Computed values

When Th6Cd23 [Fm-3m] is calculated with r2SCAN meta-GGA, the nearest neighbours (Cd–Cd) is 2.86 Å and the nearest neighbours (Th–Cd) is 3.36 Å.
When Tl3VCl7 [Cm] is calculated with r²SCAN+U+rVV10, the nearest neighbours (V–Cl) is 2.28 Å and the nearest neighbours (Tl–Cl) is 2.77 Å.
We ran r²SCAN+rVV10 on Ba3InSb3 [Pnma] and found that its nearest neighbours (In–Sb) is 2.90 Å and its nearest neighbours (Ba–Sb) is 3.41 Å.
We ran r2SCAN meta-GGA on CeCoSb3 [Pbcm] and found that its nearest neighbours (Co–Sb) is 2.56 Å, its nearest neighbours (Sb–Sb) is 3.03 Å and its nearest neighbours (Ce–Sb) is 3.23 Å.